Task: estimate the r²SCAN result for the (101) surface of Hf4NbZn5 in P4/mmm (thickness t = 9.8 Å).
Answer: density of states within about 0.2 eV of the Fermi energy 0.830 states/eV per atom

Task: estimate the GGA-PBEsol result for TaPtNiCu in I-4m2.
Answer: calculated VBM–CBM gap 0.0 eV

Q: What does TM give for a (001) thin film of Ba3Au2Ge4 (thickness ≈ 9 Å, indices referred to the ordered cell, Sr substituted for the outermost Ba)?
A: The vacuum work function is 3.6 eV.

Task: estimate the r²SCAN result for Zr5NbC6 in C2/m.
Answer: unit-cell edge length a 5.720 Å, b 9.898 Å and unit cell dimension c 5.720 Å